Computed values

We ran r2SCAN+rVV10 on CrNbS₄ [P2/m, no. 10] and found that its mean Bader charge on chromium atoms is 1.38 e, its mean Bader charge on niobium atoms is 2.03 e and its mean Bader charge on sulfur atoms is -0.85 e.

When KCeCuCl₆ [C2/c, no. 15] is calculated with r2SCAN+rVV10, the g(EF) is 1.08 per eV per atom.